Calculated properties

SrCa2SnS4 (space group P2/m) / r²SCAN+rVV10 / bulk modulus B 60 GPa
InScCs2Br6 (space group R-3, No. 148) / r²SCAN+rVV10 / E(VB) − E(VB−1) 1.43 eV
IrLaNa2H8 (space group P-3m1, No. 164) / r²SCAN + spin-orbit coupling / valence-band spin splitting 0.00 meV / valence-band spin-splitting constant 0.00 eV Å / spin splitting of the conduction band 0.00 meV / spin-splitting parameter α of the conduction band 0.00 eV Å
ScTiPd4Al2 (space group P4/mmm) / r2SCAN / Drude plasma energy ħΩ_p 4.29 eV / rms Fermi velocity ⟨v_F²⟩^(1/2) 4.53 ×10⁵ m/s / resistivity–mean free path product (ρλ) 13.1 ×10⁻¹⁶ Ω m² / ω_p,min 4.19 eV / maximum plasma frequency 4.34 eV / ρλ product along the best axis 12.7 ×10⁻¹⁶ Ω m²
Ba2Sr2Bi2O (space group I4/mmm) / r²SCAN+rVV10 / bulk modulus B 40 GPa
C11H24N2O4 (space group P1, No. 1) / r²SCAN+rVV10 shifted to the HSE06 gap / n at 589 nm along the indicatrix axis 32° from the crystallographic c axis 1.54 / real part of the refractive index at 589 nm with the electric field 18° off the b axis 1.59 / refractive index for 589 nm light polarised at an angle of 25° to the a-axis 1.64
GaFe6Ti (space group Cmmm, No. 65) / r2SCAN / Ti magnetic moment -1.05 μ_B / Ga magnetic moment -0.10 μ_B
MnDy2BaO5 (space group Pnma, No. 62) / r²SCAN+U / total magnetic moment μ_tot excluding 4f electrons 0.00 μB per formula unit
WTiC (space group P2_1/c, No. 14) / r2SCAN / color coordinate L* 76 / a* value 1 / CIELAB b* -1 / C*_ab 1
Co16Ta6Si7 G phase / r2SCAN / Ta 5d PDOS at E_F (states/eV/Ta atom) 0.70 / Co 3d PDOS at E_F (states/eV/Co atom) 0.79 / Si 3p PDOS at E_F (states/eV/Si atom) 0.21
NiFeTi4 (space group F-43m, No. 216) / r2SCAN / Drude plasma energy ħΩ_p 1.25 eV / rms Fermi velocity ⟨v_F²⟩^(1/2) 1.33 ×10⁵ m/s / resistivity–mean free path product (ρλ) 45.2 ×10⁻¹⁶ Ω m² / current spin polarisation P -18 %
BiRhBaAs (space group P4/nmm, No. 129) / r²SCAN+rVV10 / resistivity–mean free path product along the worst axis 115 ×10⁻¹⁶ Ω m² / current spin polarisation P 0.0 %
CuCe3SiS7 (space group P6_3, No. 173) / r2SCAN / Ce magnetic moment 0.99 μ_B
Y2Ti2Si2C (space group I4/mmm) / r2SCAN / number of electrons in occupied 2p states per C atom 3.3 / C 2p-band center vs. E_F (occupied states) -3.50 eV
YCa2Sr3Te6 (space group C2/m, No. 12) / r²SCAN+rVV10 / heat of formation -1.90 eV per atom
IrPrP (space group I4_1md, No. 109) / r2SCAN / Drude plasma energy ħΩ_p 3.40 eV / rms Fermi velocity ⟨v_F²⟩^(1/2) 4.12 ×10⁵ m/s / resistivity–mean free path product (ρλ) 18.4 ×10⁻¹⁶ Ω m² / ω_p,min 3.14 eV / maximum plasma frequency 3.52 eV / ρλ product along the best axis 16.8 ×10⁻¹⁶ Ω m²
Pt2Ru3V3 (space group Pmmm, No. 47) / r2SCAN / ⟨V_Bader⟩(V) 9.5 Å³ / ⟨V_Bader⟩(Ru) 15.2 Å³ / ⟨V_Bader⟩(Pt) 18.4 Å³
In3Pd2Ti3 (space group Immm, No. 71) / r2SCAN / net magnetization 0.00 μ_B/atom
Au4Cu8Ge (space group Pmm2, No. 25) / r2SCAN / number of electrons in occupied 3d states per Cu atom 9.8 / Cu 3d-band center vs. E_F (occupied states) -2.84 eV / number of electrons in occupied 5d states per Au atom 9.7 / Au 5d-band center vs. E_F (occupied states) -4.88 eV / number of electrons in occupied 4s states per Ge atom 1.7 / Ge 4s-band center vs. E_F (occupied states) -8.42 eV
Rh2USi2 (space group I4/mmm, No. 139) / r2SCAN / Bader partial charge averaged over U sites 1.62 e / Bader partial charge averaged over Rh sites -0.97 e / Bader partial charge averaged over Si sites 0.16 e
mullite-type Ga2Fe2Bi2O9 / r²SCAN+U / E_hull 8 meV per atom / density ρ 6.70 g/cc / E_form (SOC) -1.695 eV per atom
SrSi (space group Cmcm, No. 63) / r2SCAN / Si–Si nearest-neighbor distance 2.43 Å / Sr–Si nearest-neighbor distance 3.27 Å
Pd7InSb2P2 (space group I4/mmm) / r2SCAN / spectral width of the indefinite-permittivity range 0.00 eV / average interband ε₂ between 800 and 2500 nm 45
Sc3OCl7 (space group P3m1, No. 156) / HSE06 / calculated minimum vertical gap between the valence and conduction bands 4.98 eV / calculated band gap with SOC 4.95 eV